{"compound": "TlNdTe2", "space_group": "#166", "method": "r2SCAN+rVV10", "number of electrons in occupied 5p states per Te atom": 4.5, "barycentre of the filled part of the Te 5p band referenced to the valence band edge E_v [eV]": -2.53}
{"compound": "TiW3(PO4)6", "space_group": "P1", "method": "r2SCAN+U", "number of electrons in occupied 2p states per O atom": 5.0, "barycentre of the filled part of the O 2p band referenced to the valence band edge E_v [eV]": -4.88}